{"formula": "Zr5Ta", "sg": "P-62m", "case": "on the lattice of Ti5Ta", "xc": "WC", "density of states within about 0.2 eV of the Fermi energy [states/eV per atom]": 1.168}
{"formula": "YCu2Sb", "sg": "P6_3/mmc, #194", "xc": "DFT-PBEsol", "density of states within about 0.2 eV of the Fermi energy [states/eV per atom]": 0.119}
{"formula": "MoW2Se3Te3", "sg": "P3m1, #156", "case": "at p = 2 GPa", "xc": "optB88-vdW", "density of states within about 0.2 eV of the Fermi energy [states/eV per atom]": 0.374}
{"formula": "Ti5MoRh4", "sg": "P4/mmm, #123", "xc": "DFT (LDA)", "density of states within about 0.2 eV of the Fermi energy [states/eV per atom]": 0.897}
{"formula": "Zr6IrSb2", "sg": "P-62m, #189", "case": "+2.4% biaxial strain parallel to (0001)", "xc": "vdW-DF-cx", "density of states within about 0.2 eV of the Fermi energy [states/eV per atom]": 0.716}
{"formula": "TiPtIn", "sg": "P6_3/mmc, #194", "xc": "DFT (LDA)", "density of states within about 0.2 eV of the Fermi energy [states/eV per atom]": 0.660}
{"formula": "Ba4Pt2AuZn", "sg": "P-6m2, #187", "case": "ε_biax = +2.4% in the (11-20) plane, all other strains zero", "xc": "hybrid DFT (HSE06)", "density of states within about 0.2 eV of the Fermi energy [states/eV per atom]": 0.539}
{"formula": "HfAu4", "sg": "I4/m, #87", "xc": "WC", "density of states within about 0.2 eV of the Fermi energy [states/eV per atom]": 0.263}
{"formula": "CsCl-type iron monosilicide", "case": "ε_biax = +1.5% in the (111) plane, all other strains zero", "xc": "hybrid DFT (HSE06)", "remark": "doubtful: the k-mesh, or the interpolation on it, may be too coarse", "density of states within about 0.2 eV of the Fermi energy [states/eV per atom]": 0.049}
{"formula": "BaCaTa2O6", "sg": "P4/mmm, #123", "xc": "mBEEF", "density of states within about 0.2 eV of the Fermi energy [states/eV per atom]": 0.240}
{"formula": "PtAg2CuIn2", "sg": "P3m1, #156", "xc": "revTPSS", "density of states within about 0.2 eV of the Fermi energy [states/eV per atom]": 0.256}
{"formula": "BaSc4Ga5", "sg": "P4/mmm, #123", "xc": "MS2", "remark": "doubtful", "density of states within about 0.2 eV of the Fermi energy [states/eV per atom]": 0.527}
{"formula": "niobium monosulfide", "sg": "P-6m2, #187", "case": "+1.5% strain along [1-100], no Poisson relaxation", "xc": "SCAN+rVV10", "density of states within about 0.2 eV of the Fermi energy [states/eV per atom]": 0.604, "average vF [10⁵ m/s]": 5.833, "ΔE vs. the undeformed cell [meV per atom]": 3.051, "uniaxial stress (tension positive) [GPa]": 4.457}
{"formula": "CoVRhSe4", "sg": "Cm", "xc": "DFT-PBEsol", "density of states within about 0.2 eV of the Fermi energy [states/eV per atom]": 0.665, "DOS spin polarization near EF [%]": -1.84, "maximum local spin moment [Bohr magnetons]": 0.529}
{"formula": "MnAl6Sn2", "sg": "P-62m", "xc": "LDA (VWN)", "density of states within about 0.2 eV of the Fermi energy [states/eV per atom]": 0.330, "DOS spin polarization near EF [%]": -2.22, "maximum local spin moment [Bohr magnetons]": 0.508}
{"formula": "Ru2BiO6", "sg": "P-31m", "xc": "DFT (LDA)", "remark": "doubtful: the average over energy may be far from the value at the Fermi level itself, and can even change the other way", "density of states within about 0.2 eV of the Fermi energy [states/eV per atom]": 0.803}
{"formula": "CuAuSn", "sg": "I4/mmm, #139", "xc": "HSE12s", "density of states within about 0.2 eV of the Fermi energy [states/eV per atom]": 0.248}
{"formula": "WReSe4", "case": "2D form", "xc": "DFT (LDA)", "density of states within about 0.2 eV of the Fermi energy [states/eV per atom]": 0.370}
{"formula": "MoPt3Si5", "sg": "P3m1, #156", "xc": "DFT (LDA)", "density of states within about 0.2 eV of the Fermi energy [states/eV per atom]": 0.493}
{"formula": "LaZr2Pb", "sg": "Cmcm, #63", "xc": "r2SCAN+SOC", "density of states within about 0.2 eV of the Fermi energy [states/eV per atom]": 0.844}
{"formula": "ScTi2As", "sg": "Cmcm", "xc": "hybrid DFT (HSE06)", "density of states within about 0.2 eV of the Fermi energy [states/eV per atom]": 0.336, "DOS spin polarization near EF [%]": -25.45, "maximum local spin moment [Bohr magnetons]": 0.636}
{"formula": "EuGe3", "sg": "P63/mmc", "xc": "PBEsol+SOC", "density of states within about 0.2 eV of the Fermi energy [states/eV per atom]": 0.635, "maximum local spin moment [Bohr magnetons]": 6.423, "magnitude of the largest atomic orbital magnetic moment [Bohr magnetons]": 0.311}
{"formula": "Nb8Re", "sg": "I4/mmm, #139", "xc": "rMS-RPBEl", "density of states within about 0.2 eV of the Fermi energy [states/eV per atom]": 1.147}
{"formula": "Ru9Mo", "sg": "P-6m2", "xc": "DFT-PBEsol", "density of states within about 0.2 eV of the Fermi energy [states/eV per atom]": 0.838}
{"formula": "MgMnRu4Ga2", "sg": "P4/mmm", "case": "at 5 GPa", "xc": "r2SCAN+rVV10", "density of states within about 0.2 eV of the Fermi energy [states/eV per atom]": 0.692, "DOS spin polarization near EF [%]": 27.56, "maximum local spin moment [Bohr magnetons]": 3.028}
{"formula": "Mg3Sc4Al", "sg": "P4/mmm, #123", "xc": "MS-B86bl", "density of states within about 0.2 eV of the Fermi energy [states/eV per atom]": 0.860}
{"formula": "tantalum disilicide", "sg": "C2/m, #12", "xc": "revTPSS", "density of states within about 0.2 eV of the Fermi energy [states/eV per atom]": 0.544}
{"formula": "CdO", "sg": "Fm-3m", "case": "-3% uniaxial strain along [001]", "xc": "DFT-PBEsol", "density of states within about 0.2 eV of the Fermi energy [states/eV per atom]": 0.156, "average vF [10⁵ m/s]": 2.390, "ΔE vs. the undeformed cell [meV per atom]": 5.492, "uniaxial stress (tension positive) [GPa]": -4.707}
{"formula": "Mg2Au3Ag4", "sg": "C2/m, #12", "case": "at p = 20 GPa", "xc": "DFT-PBEsol", "density of states within about 0.2 eV of the Fermi energy [states/eV per atom]": 0.220}
{"formula": "WSi", "sg": "P2_13, #198", "case": "+4.5% uniaxial deformation along [111]", "xc": "DFT-PBEsol", "density of states within about 0.2 eV of the Fermi energy [states/eV per atom]": 0.611, "ΔE vs. the undeformed cell [meV per atom]": 29.41, "uniaxial stress (tension positive) [GPa]": 14.43}
{"formula": "Mo2RhPt", "sg": "Cmmm, #65", "xc": "DFT (LDA)", "density of states within about 0.2 eV of the Fermi energy [states/eV per atom]": 0.732, "average vF [10⁵ m/s]": 4.700}
{"formula": "CrPt7", "sg": "I4/mmm", "case": "+1.5% uniaxial strain along [001]", "xc": "N12", "density of states within about 0.2 eV of the Fermi energy [states/eV per atom]": 1.450, "DOS spin polarization near EF [%]": 31.46, "maximum local spin moment [Bohr magnetons]": 2.451}